Calculated properties

Calculations on in-plane Bi diffusion along the coincidence interface between Cu(111) and Si-terminated 3C-SiC(111) (surface cell ratio 13:9, misorientation 13.9°, ε1 = -1.4% and ε2 = -1.4% in SiC) with r2SCAN (remark: this method missed its lab check; an idealized interface) yield a Bi_Cu–V_Cu pair migration barrier along [-101] of 1.23 eV and a Bi_Cu–V_Cu pair migration barrier along [1-21] of 1.23 eV.